{"formula": "Sm2Au9Al14", "sg": "I4/mmm", "xc": "r2SCAN meta-GGA", "V/N [Å³/atom]": 18.8}
{"formula": "F5 K3 Sr1", "sg": "P4/nmm", "xc": "r2SCAN meta-GGA", "V/N [Å³/atom]": 17.5}
{"formula": "Hf1 Nb2 O7", "sg": "P21/c", "xc": "r²SCAN+rVV10", "V/N [Å³/atom]": 11.7}
{"formula": "Ag1 Cu2 In3", "sg": "R-3m", "xc": "r2SCAN meta-GGA", "V/N [Å³/atom]": 18.8}
{"formula": "LaGa2P3", "sg": "P-1", "case": "no spin", "xc": "r²SCAN+rVV10", "V/N [Å³/atom]": 21.5}
{"formula": "Mo1 N5 Ti3", "sg": "C2/m", "xc": "r2SCAN meta-GGA", "V/N [Å³/atom]": 9.8}
{"formula": "Ca1 Hg2 O3", "sg": "P-1", "xc": "r2SCAN meta-GGA", "V/N [Å³/atom]": 17.0}
{"formula": "Li3 Nb1 O3", "sg": "Pmn21", "case": "without spin polarization", "xc": "r2SCAN meta-GGA", "V/N [Å³/atom]": 9.3}
{"formula": "Cr1 In1 S5 Zn2", "sg": "Pc", "xc": "r²SCAN+rVV10", "V/N [Å³/atom]": 20.7}
{"formula": "Cu1 F7 Sr1 Zn1", "sg": "P21/c", "xc": "HSE06 hybrid DFT", "V/N [Å³/atom]": 12.9}
{"formula": "Ni1 Ti2 Zr1", "sg": "Cmcm", "xc": "r2SCAN meta-GGA", "V/N [Å³/atom]": 16.9}
{"formula": "Pt1 Ta1 Te3", "sg": "C2/m", "xc": "r²SCAN+rVV10", "V/N [Å³/atom]": 25.7}
{"formula": "ScSb3Te6", "sg": "C2/c", "xc": "r²SCAN+rVV10", "V/N [Å³/atom]": 33.3}
{"formula": "Al4TaV3B2O16", "sg": "P2/m", "xc": "HSE06 hybrid DFT", "V/N [Å³/atom]": 9.2}
{"formula": "Ho1 Mn1 P1 S1", "sg": "P-1", "xc": "r²SCAN+rVV10", "V/N [Å³/atom]": 20.1}
{"formula": "Mn2 O6 Ti1", "sg": "P21", "xc": "r2SCAN meta-GGA", "V/N [Å³/atom]": 9.7}